{"compound": "InPd2W", "space_group": "P4/mmm", "method": "PBEsol", "basal-plane ρλ [10⁻¹⁶ Ω m²]": 9.526, "ρ × λ parallel to the c axis [10⁻¹⁶ Ω m²]": 10.39, "Hill-averaged Poisson ratio": 0.335, "longitudinal sound speed in the polycrystalline material [km/s]": 4.605, "transverse wave speed cT in a polycrystalline solid [km/s]": 2.296, "ΘD (elastic) [K]": 304.9}
{"compound": "Au2PdBa", "space_group": "R-3m", "method": "r²SCAN", "basal-plane ρλ [10⁻¹⁶ Ω m²]": 10.54, "ρ × λ parallel to the c axis [10⁻¹⁶ Ω m²]": 39.73}
{"compound": "ZnAg2Au", "space_group": "I4/mmm", "system": "same cell size and shape as AuCu2Zn", "method": "PBEsol", "basal-plane ρλ [10⁻¹⁶ Ω m²]": 7.915, "ρ × λ parallel to the c axis [10⁻¹⁶ Ω m²]": 7.039}
{"compound": "La2O", "space_group": "P4/mmm", "method": "r²SCAN", "basal-plane ρλ [10⁻¹⁶ Ω m²]": 9.326, "ρ × λ parallel to the c axis [10⁻¹⁶ Ω m²]": 9.489}
{"compound": "NiTiSi4", "space_group": "P4/mmm", "method": "PBEsol", "basal-plane ρλ [10⁻¹⁶ Ω m²]": 17.76, "ρ × λ parallel to the c axis [10⁻¹⁶ Ω m²]": 13.22, "Hill-averaged Poisson ratio": 0.229, "longitudinal sound speed in the polycrystalline material [km/s]": 8.176, "transverse wave speed cT in a polycrystalline solid [km/s]": 4.847, "ΘD (elastic) [K]": 656.4}
{"compound": "Sr2In", "space_group": "I4/mmm", "method": "r²SCAN", "basal-plane ρλ [10⁻¹⁶ Ω m²]": 20.55, "ρ × λ parallel to the c axis [10⁻¹⁶ Ω m²]": 16.60}
{"compound": "InY2S", "space_group": "R-3m", "method": "PBEsol", "basal-plane ρλ [10⁻¹⁶ Ω m²]": 17.12, "ρ × λ parallel to the c axis [10⁻¹⁶ Ω m²]": 24.45, "Hill-averaged Poisson ratio": 0.282, "longitudinal sound speed in the polycrystalline material [km/s]": 4.704, "transverse wave speed cT in a polycrystalline solid [km/s]": 2.591, "ΘD (elastic) [K]": 297.4}
{"compound": "Mo3NbTa", "space_group": "I4mm", "method": "PBEsol", "basal-plane ρλ [10⁻¹⁶ Ω m²]": 7.291, "Hill-averaged Poisson ratio": 0.320, "longitudinal sound speed in the polycrystalline material [km/s]": 5.743, "transverse wave speed cT in a polycrystalline solid [km/s]": 2.955, "ΘD (elastic) [K]": 390.0}
{"compound": "CuY2Te", "space_group": "R3m", "system": "same cell size and shape as Y2PdTe", "method": "PBEsol", "basal-plane ρλ [10⁻¹⁶ Ω m²]": 18.00, "ρ × λ parallel to the c axis [10⁻¹⁶ Ω m²]": 17.09}
{"compound": "Zr2TiRh", "space_group": "P4/mmm", "method": "r²SCAN", "basal-plane ρλ [10⁻¹⁶ Ω m²]": 8.924, "ρ × λ parallel to the c axis [10⁻¹⁶ Ω m²]": 11.36}
{"compound": "CuGaAl", "space_group": "I4mm", "method": "PBEsol", "basal-plane ρλ [10⁻¹⁶ Ω m²]": 6.122, "ρ × λ parallel to the c axis [10⁻¹⁶ Ω m²]": 6.167}
{"compound": "NiGe", "space_group": "I41/amd", "method": "PBEsol", "basal-plane ρλ [10⁻¹⁶ Ω m²]": 7.439, "ρ × λ parallel to the c axis [10⁻¹⁶ Ω m²]": 8.363}